Simulation summary

amorphous-phase InGaZnO4, O atom (bonded to 2 In and 2 Zn; 2.68 Å from the defect) at an O vacancy holding one H (charge -1; as H on metal; the missing O was bonded to 2 In, 1 Ga and 1 Zn; nearest metals In at 1.6 Å, In at 2.0 Å, Zn at 2.2 Å, Ga at 3.3 Å and Ga at 3.4 Å) by r²SCAN (remark: such values missed their lab check; a learned potential made the glass; metals trap two of the electrons, and in HSE06 such forms are almost never as stable as charge +1; the sign means little, as η is near 1) -> quadrupole coupling C_Q of ¹⁷O -2.50 MHz, field-gradient asymmetry η 1
freestanding ZnO thin film with (11-20) orientation and 10 cation layers derived from the wurtzite structure (P63mc), with 1 × (3 O replaced by 2 N) on each face per 29 Å² cell by r²SCAN+rVV10 (remark: not checked against measurements) -> mean bond length in cation layer 1 (counted from the surface, mean of both faces) 1.796 Å, mean bond length in cation layer 2 (counted from the surface, mean of both faces) 1.933 Å, mean bond length in cation layer 3 (counted from the surface, mean of both faces) 1.985 Å, mean bond length in cation layer 4 (counted from the surface, mean of both faces) 1.971 Å, mean bond length in cation layer 5 (counted from the surface, mean of both faces) 1.969 Å
amorphous Si3N4 with 4.3 NH2 and 4.3 NH per nm², reaction [C5H7O2]* + Ru(C6H6)(chd) → [C5H7O2]Ru(C6H6)* + chd (Ru(C6H6)(chd) = (benzene)(1,3-cyclohexadiene)ruthenium) at a full inhibitor layer of acetylacetone (enol) (bound by Hacac + NH2* → C5H7O2* + NH3; 3.4 per nm²), less one molecule per cell,, 1.16 nm² cell by r²SCAN+rVV10 (remark: not checked against measurements; from a constrained structure, not a true saddle; its edge-sharing tetrahedra may be unusually reactive; one patch of a glass that a learned potential made; the slab has a lower form; the true top may be higher) -> transition-state energy (relative to the separated reactants) 2.02 eV, activation barrier (from the adsorbed state) 2.71 eV
indium gallium oxide (amorphous, 2 In per 1 Ga), O atom (bonded to 1 In and 3 Ga at 1.95 to 2.27 Å), defect-free, quenched sample 2 by HSE06 on r²SCAN geometries (remark: such values missed their lab check; a learned potential made the glass) -> quadrupole coupling C_Q of ¹⁷O -2.56 MHz
amorphous In-Ga-Zn-O (In:Ga:Zn = 4:1:1), O atom (bonded to 2 In and 1 Ga; 3.06 Å from the defect) at an O vacancy holding one H (charge -1; as H on metal; the missing O was bonded to 4 In; nearest metals Ga at 1.7 Å, In at 1.7 Å, In at 1.8 Å, In at 3.2 Å and Zn at 3.6 Å) by LAK on r²SCAN geometries (remark: such values missed their lab check; a learned potential made the glass; it may ionize in a larger cell; metals trap two of the electrons, and in HSE06 such forms are almost never as stable as charge +1; the sign means little, as η is near 1) -> quadrupole coupling C_Q of ¹⁷O -3.21 MHz
gas-phase ion-pair formation e⁻ + Zr(SMe)4 → Zr(SMe)3⁺ (rearranged) + SMe⁻ + e⁻ by PBE0-D3(BJ)//ωB97X-D3(BJ) (remark: not checked against measurements) -> thermochemical threshold energy at 0 K 8.16 eV
zb-Al0.83Sc0.17N:In with In on 2.08% of cation sites, stress-free, one quasi-random Al39Sc8InN48 cell by PBEsol (remark: not checked against measurements) -> energy relative to the wurtzite phase 65.3 meV per formula unit
amorphous Al2O3 with 7.2 OH per nm², N atom (in C10H31N5Ta; bonded to H, 2 C and Ta; donating an H bond to O) of reacted Ta(NMe2)5 (turned into C10H31N5Ta (with H from the slab, on O)), coverage 0.45 per nm² by r²SCAN ΔSCF on r²SCAN+rVV10 geometries (remark: not checked against measurements; one small patch, and a learned potential made the glass; the surface is metastable, as it has a lower form; other products may be lower) -> core-level N 1s binding-energy shift (relative to N bonded to 2 C and Ta in gaseous Ta(NMe2)5, the mean over its unlike such atoms) 1.67 eV, initial-state part of the N 1s shift (relative to N bonded to 2 C and Ta in gaseous Ta(NMe2)5, the mean over its unlike such atoms) 1.80 eV, final-state (screening) part of the N 1s shift (relative to N bonded to 2 C and Ta in gaseous Ta(NMe2)5, the mean over its unlike such atoms) -0.13 eV
reaction Al(C2H5)2(Cp)* → Al(C2H5)2* + (Cp)* on Al/Ni-terminated NiAl(110) by harmonic transition-state theory on rev-vdW-DF2 (remark: this method missed its lab check on barriers; no saddle was found on the path) -> log10 of the forward rate constant in s⁻¹ (200 °C) 11.9, log10 of the forward rate constant in s⁻¹ (300 °C) 12.2, log10 of the forward rate constant in s⁻¹ (400 °C) 12.5, log10 of the backward rate constant in s⁻¹ (300 °C, per site at unit coverages) 8.5, log10 of the reaction probability per collision from the gas (300 °C) 0.0
reaction 2 MoOCl4(g) + 14/3 SiH3Cl(g) → MoSi2(s) + MoO2Cl2(g) + 8/3 SiCl4(g) + 7 H2(g) by optB88-vdW//rev-vdW-DF2 (remark: this method missed its lab check, putting depositions too far uphill) -> electronic reaction energy -4.93 eV, reaction free energy with each gas at 1 bar (200 °C) -6.75 eV, reaction free energy with each gas at 1 bar (300 °C) -7.08 eV, reaction free energy with each gas at 1 bar (400 °C) -7.41 eV
CaGaGe (P63/mmc), r2SCAN structure by r²SCAN -> ballistic conductance per area (across the (0001) plane) 0.223 ×10¹⁵ S/m², ballistic conductance per area (across the (10-10) plane) 0.129 ×10¹⁵ S/m², ballistic conductance per area (across the (11-20) plane) 0.125 ×10¹⁵ S/m², ballistic conductance per area (across the (10-11) plane) 0.137 ×10¹⁵ S/m²
gas-phase dissociative electron attachment e⁻ + C3H8 → nPr⁻ + H, parent molecule: propane by CCSD(T)//ωB97X-D3(BJ) (remark: not checked against measurements) -> thermochemical threshold energy at 0 K 4.31 eV